Simulation summary

the protonolysis reaction HfHCl₃(g) + H₂(g) → HfH₂Cl₂(g) + HCl(g) was studied in ωB97X-D3(BJ), where its Hf-H distance (new bond, first product) equals 1.84 Å, its MBO(Hf–H) for the new bond in the first product equals 0.97, its Hirshfeld charge of Hf in the first product equals 0.69 e, its length of the newly formed H–Cl bond in the second product equals 1.28 Å and its Mayer bond order (MBO) of the newly formed H–Cl bond in the second product equals 0.99.